According to r²SCAN, a Zn atom (bonded to 4 O at 1.97 to 2.04 Å) in low-density amorphous InGaZnO4 (4.75 g/cm³) (pristine, quenched model 4) (remark: such values missed their lab check; a learned potential made the glass) has a ⁶⁷Zn C_Q of 11.7 MHz and an asymmetry η_Q of the quadrupole coupling tensor of 0.61.